Simulation summary

- Cl_O defect in amorphous Ga2O3, at an O site originally bonded to Ga at 1.86 Å, Ga at 1.86 Å, Ga at 1.91 Å, Fermi level at the conduction band minimum, against ½Cl2 and ½O2: HSE06 (relaxed in HSE06) (remark: a learned potential made the glass; not checked against measurements; one site in one model; the ion has left its site, so it's more like an interstitial near a neutral vacancy; includes a lasting rearrangement of the glass) E_form, charge state -1 3.84 eV
- H in place of one Rh atom in the top plane of the Rh(111) surface, H sits at the side of the vacancy, whose formation is included: RPBE on rescaled rev-vdW-DF2 geometries (remark: the same calculation in rev-vdW-DF2 missed its lab check on pure metals) substitution energy (H taken from gaseous ½ H2, Rh returned to solid Rh) 0.89 eV, energy of segregation from the corresponding site 4.3 Å deep to this site (negative if favorable) -0.95 eV
- Mo(110) with 3.6 F/nm² on the terrace, etch step *MoF4 + *F → MoF5(g) (the Mo is an adatom, and takes F from the terrace), 1.12 nm² cell: r2SCAN+rVV10 ZPVE correction to the reaction barrier 0.00 eV
- WF6 on clean β-Si3N4(0001), coverage 0.67 per nm², reacted: split into WF4 (on N and Si) and 2 × F (on Si), 2 W-F bonds opened: r2SCAN+rVV10 (remark: not checked against measurements; the surface is metastable, as it has a lower form) reactive adsorption energy from the gas (negative if exothermic) -6.56 eV
- amorphous HfO2 with 6.7×10¹⁴ OH/cm², dimethylbis(methylcyclopentadienyl)hafnium adsorbed on a full inhibitor layer of butanethiol (bound by BuSH + OH* → C4H9S* + H2O; 3.3 per nm²), less one molecule per cell,, 1.19 nm² cell: rev-vdW-DF2//r2SCAN+rVV10 (remark: not checked against measurements; one patch of a glass that a learned potential made) non-dissociative adsorption energy (negative if bound) -0.83 eV
- Al (aluminum) in #225, r2SCAN structure: HSE06 average carrier speed at the Fermi level 17.9 ×10⁵ m/s
- Cu (copper) in #225, molybdenum as a solute on the (111) face, unreconstructed, with the A step (close-packed, with a square microfacet), on the vicinal (557) surface with terraces 12.4 Å wide, one Mo per 7.6 Å of step, with Mo in place of a top-layer Cu atom at the step's foot: PBEsol height h above the ideal (unrelaxed) step edge -1.91 Å, lateral distance from the unrelaxed step edge (positive towards the lower terrace) 1.52 Å, nearest Mo–Cu separation 2.52 Å
- the reaction HCOOH* → CHOH* + O* on Ru(0001) precovered with 1.9 (EtCp) per nm², 1.59 nm² cell: r2SCAN+rVV10//rev-vdW-DF2 (remark: the same calculation in rev-vdW-DF2 missed its lab check on clean surfaces' barriers; the clean surface's cell may differ in width) ΔE_a,app (covered − clean), with gas-phase reference states 0.25 eV
- gas-phase reaction Ru(chd)(CO)2 + B(OH)(OSiH3)2 → RuH(OB(OSiH3)2)(chd)(CO)2, second reactant: a molecular model of boron's hydroxyl; surface modeled: silica; chd: 1,3-cyclohexadiene: ωB97M-V//ωB97X-D3(BJ) (remark: not checked against measurements) enthalpy of activation at 298 K (singlet pathway, from separated reactants) 70.6 kJ mol⁻¹
- Si–O scission by 2 HF(aq) in the Si(OH)2F-OSiH3 cluster representing SiO2, 3 further explicit waters, etchant at 1 mol/L, its parts already together, associative path: DLPNO-CCSD(T)/CBS//B3LYP-D4 plus ωB97M-V/SMD solvation (remark: this method missed its lab check) complexation free energy at 25 °C (reactant complex minus separated reactants) 22.0 kJ mol⁻¹, free energy of activation from the separated reactants to the first transition state at 25 °C (Si–F bond formation with 4 hydrogen transfers) 55.7 kJ mol⁻¹, free energy of intermediate 1 (adduct) at 25 °C with respect to the separated reactants 19.7 kJ mol⁻¹, ΔG(TS2, 2 H transfers) vs. separated reactants at 25 °C 30.8 kJ mol⁻¹, G(INT2, adduct) − G(separated reactants) at 25 °C 25.5 kJ mol⁻¹, G_rel of the 3rd TS (Si–O bond scission with H transfer, T = 25 °C, zero at isolated reactants) 53.6 kJ mol⁻¹
- LiNbO3-type lithium tantalate, Al_Ta center: DD-RSH-CAM (remark: a charge may not be stable) (3+/2+) level relative to the valence band maximum 1.97 eV, (3+/2+) level's depth below the conduction band minimum 4.65 eV, (2+/1+) level relative to the valence band maximum 2.10 eV, (2+/1+) level's depth below the conduction band minimum 4.52 eV
- GaAs in F-43m, Zn on Ga's site at the extrinsic stacking fault on (111), charge -1, relative to its site in the bulk on the polar fault's lower-energy side: HSE06 on r2SCAN geometries (VASP) (remark: not checked against measurements; uncertain by about 0.005 eV from the potential step across the fault) site energy at 1.2 Å from the fault center toward the anion face (cubic stacking) 0.014 eV, relative energy of the site with local hexagonal stacking 2.0 Å from the fault midplane on the cation-face side 0.004 eV, segregation energy E_seg (negative if favourable) in locally hexagonal stacking, 4.5 Å from the fault centre on the anion-face side 0.006 eV
- amorphous In-Zn oxide (In:Zn = 1:1), In atom (neighbours O at 2.13, 2.14, 2.19, 2.19, 2.27 and 2.37 Å; nearest metal Zn at 2.87 Å; 4.28 Å from the defect) at an O vacancy (charge +1; the missing O was bonded to 1 In and 2 Zn; nearest metals Zn at 1.8 Å, In at 2.0 Å, Zn at 2.3 Å, Zn at 3.4 Å and Zn at 3.5 Å): LAK on r2SCAN geometries (remark: a learned potential made the glass; this form is never the stable one in HSE06) local s spin magnetization inside the PAW sphere -0.001 electrons, spin-up minus spin-down p occupancy of the atom's PAW sphere -0.002 electrons, net spin of d character in the atom's projector augmented-wave sphere 0.000 electrons
- gaseous MnOCl2⁺, quintet, rearranged, cation of: dichlorooxomanganese: ωB97X-D3(BJ) net atomic charge of manganese in the Hirshfeld scheme 0.77 e, net atomic charge of oxygen in the Hirshfeld scheme -0.10 e, min. signed Hirshfeld charge on one Cl atom 0.00 e, maximum Cl partial atomic charge (Hirshfeld) 0.33 e, Hirshfeld spin density on Mn 4.00, Hirshfeld spin density on O -0.09
- gas-phase reaction Ti(NCO)4 → Ti(NCO)3 + NCO: PBE0-D3(BJ) (remark: not checked against measurements) bond dissociation enthalpy at 298 K 397.9 kJ mol⁻¹, ΔS(298 K, 1 bar) for the reaction 181 J/(mol K)
- wurtzite ZnO with 50% Be on the cation sublattice, stress-free, one quasi-random Zn24Be24O48 cell: HSE06 (remark: not checked against measurements) open-circuit LA velocity along c, v_L^D 6.15 km/s